Compound	Space group	Case	Functional	Calculated band gap [eV]
tetragonal BiLa2O2PPd2	P4mm	under 2.5 GPa pressure	PBEsol+DMFT	0.0
monoclinic Br6HfNa2	C2/m	-	DD-RSH-CAM+SOC	5.7